Computed values

r2SCAN+rVV10 predicts that a 5-atom Re cluster on Ir(111) (lowest flat-lying form) has a shortest Re-Re bond length in the cluster of 2.47 Å, a nearest-neighbor distance to a surface Ir atom of 2.49 Å, a sum of the Bader charges of the cluster atoms of 1.49 e, a net Hirshfeld spin moment of the cluster of 1.7 Bohr magnetons and a cluster adhesion energy referenced to the unrelaxed gas-phase cluster in its supported shape (positive means bound) of 19.07 eV.